CuI + TiCl₄ → CuCl + TiCl₃I (gas-phase ligand exchange)
functional: collision-limit rate theory on PW6B95-D3(BJ)//ωB97X-D3(BJ)
remark: not checked against measurements; no saddle was found, and the real rate may be far lower; one step's saddle wasn't found in DFT
common logarithm of an upper bound on the second-order rate coefficient in cm³ molecule⁻¹ s⁻¹ at 100 °C in the infinite-pressure limit: -16.5
common logarithm of an upper bound on the second-order rate coefficient in cm³ molecule⁻¹ s⁻¹ at 200 °C in the infinite-pressure limit: -14.9
common logarithm of an upper bound on the second-order rate coefficient in cm³ molecule⁻¹ s⁻¹ at 300 °C in the infinite-pressure limit: -13.9
common logarithm of an upper bound on the second-order rate coefficient in cm³ molecule⁻¹ s⁻¹ at 400 °C in the infinite-pressure limit: -13.2

orthorhombic lead zirconate (space group No. 55), bismuth at the zirconium position
functional: DFT (r2SCAN)
number of unpaired electrons in the 0 charge state: 1
number of unpaired electrons in the -1 charge state: 0.0
number of unpaired electrons in the -3 charge state: 0.0

GaF3(01-12) with one added GaF3 unit, added Ga atom (originally bonded to 6 F) carrying 1 C2H5 (the surface has 1 F fewer), 2.01 nm² cell
functional: r2SCAN+rVV10
QTAIM charge of the Ga atom: 1.79 e
overall QTAIM (Bader) charge of the ligands: -0.20 e
outward relaxation of the Ga atom: 0.07 angstrom
shortest bond distance from the Ga atom to the surface: 1.96 angstrom
number of remaining Ga–surface bonds: 5

amorphous indium gallium oxide with an atomic In:Ga ratio of 2:1, O atom (bonded to 1 In and 2 Ga; 3.35 Å from the defect) at an O vacancy (charge 0; the missing O was bonded to 2 In and 1 Ga; nearest metals Ga at 1.7 Å, In at 1.9 Å, In at 2.4 Å, In at 3.0 Å and Ga at 3.1 Å)
functional: LAK on r2SCAN geometries
remark: such values missed their lab check; a learned potential made the glass
¹⁷O quadrupole coupling constant (C_Q): 4.67 MHz

reactant complex of the gas-phase abstraction Ru(C6H6)(chd) + O → Ru(cyclo[CH2CHCHCHCHCH])(C6H6) + OH, triplet; chd: 1,3-cyclohexadiene
functional: ωB97M-V//ωB97X-D3(BJ) (ωB97X-V for some structures)
remark: not checked against measurements
enthalpy relative to the separated reactants at 298 K: -193.0 kJ/mol

hexagonal niobium disilicide (space group No. 180), hydrogen interstitial, most stable site, H next to 2 Si and 2 Nb
functional: DFT (r2SCAN)
remark: rough, from a coarse k-mesh
relaxation volume: 2.3 Å³

amorphous gallium zinc oxide with an atomic Ga:Zn ratio of 1:1, Zn atom (bonded to 5 O at 1.98 to 2.12 Å), defect-free, quenched sample 4
functional: HSE06 on r2SCAN geometries
remark: such values missed their lab check; a learned potential made the glass
nuclear quadrupole coupling constant C_Q of ⁶⁷Zn: 18.0 MHz

quartz-type germanium dioxide, phosphorus at the germanium position neighboring yttrium at the germanium position, charge +1, spin 1/2, about C1 symmetry, nucleus: Ge with 4 O at 1.74 Å, 3.68 Å from the atom with the most spin
functional: hybrid DFT (HSE06)
remark: a lower, rearranged state exists
germanium-73 quadrupole coupling constant (QCC): 11.5 MHz
nuclear quadrupole coupling asymmetry η: 0.82
net unpaired spin inside the atomic Voronoi polyhedron: 0.000 electrons